compound & symmetry & lab value & method & result \\
\hline
lead sulfide & #63 & PbS (phase not stated): band gap = 0.41 eV (direct, bulk) & vdW-DF3-opt2 & calculated band gap 1.04 eV \\
GePdSr$_2$ & #38 & - & r²SCAN+rVV10 & formation energy -0.66 eV/atom \\